DFT results

According to r2SCAN+rVV10, La3Bi5O8I4Br4 (space group Cmm2) has a shear modulus of 25 GPa and a Young's modulus of 60 GPa.
According to r2SCAN meta-GGA, Y<sub>6</sub>Pd<sub>16</sub>Al<sub>7</sub> (space group Fm-3m) has a shear modulus of 49 GPa and a Young's modulus of 130 GPa.
According to DFT (PBEsol), Zn13CrO14 (space group P1) has a shear modulus of 34 GPa and a Young's modulus of 93 GPa.
At the r2SCAN+rVV10 level, HgAs<sub>2</sub> (space group P-3m1) shows a shear modulus of 12 GPa and a Young's modulus of 31 GPa.
According to r2SCAN meta-GGA, Sc<sub>2</sub>MnAl<sub>3</sub> (space group R-3m) has a shear modulus of 76 GPa and a Young's modulus of 177 GPa.
According to r2SCAN meta-GGA, MoCoSi (space group Pnma) has a shear modulus of 120 GPa and a Young's modulus of 310 GPa.
At the r2SCAN+rVV10 level, CuPt-ordered GaAlAs2 (space group R3m) shows a shear modulus of 46 GPa and a Young's modulus of 115 GPa.
At the r2SCAN meta-GGA level, Hf<sub>4</sub>GaSn<sub>2</sub>N<sub>2</sub> (space group P-6m2) shows a shear modulus of 79 GPa and a Young's modulus of 199 GPa.